First-principles data

crystal; symmetry; system; theory; mean NN distance [angstrom]; height difference between the highest and lowest nuclei in the film [angstrom]; shortest interatomic contact [angstrom]
lautite (CuAsS); -; (110)-oriented surface, 5.3 Å slab; DFT-PBEsol; 2.251; 3.972; 2.164
Zr2AuAg(100); I4/mmm, tetragonal; 6.3 Å slab; DFT-r2SCAN; 2.931; 4.254; 2.907
VTaC2(100); C2/m, monoclinic; 19.4 Å slab; DFT-r2SCAN; 2.088; 17.46; 1.943
ZrPt6Zn5; Cmmm; (010) surface, 6.0 Å film; DFT-r2SCAN; 2.668; 4.409; 2.581
VGe2O6(001); C2/c, monoclinic; 10.4 Å slab; DFT-PBEsol; 1.745; 10.73; 1.650
Ag2CuAl; P4mm; (110) surface, 8.5 Å film; DFT-r2SCAN; 2.574; 6.440; 2.444
LaAl2C2; P-3m1; (10-11) surface, 11.0 Å film; DFT-r2SCAN; 2.182; 9.308; 1.993
RuIr4(10-11); R-3m, rhombohedral; 4.7 Å slab; DFT-r2SCAN; 2.561; 4.201; 2.534